| Crystal | Space group | Functional | Result |
|---|---|---|---|
| tetragonal manganese iron tin nitride (MnFe2SnN) | P4/mmm, #123 | r²SCAN | manganese electric field gradient (V_zz) -2.86 ×10²¹ V/m²; η_Q(Mn) 0.00; Mn quadrupolar coupling magnitude 22.8 MHz; highest-frequency Mn NQR line 6.85 MHz; iron electric field gradient (V_zz) 3.74 ×10²¹ V/m²; η_Q(Fe) 0.53 |
| kagome FeSn | P6/mmm | r²SCAN | iron electric field gradient (V_zz) -3.99 ×10²¹ V/m²; η_Q(Fe) 0.61 |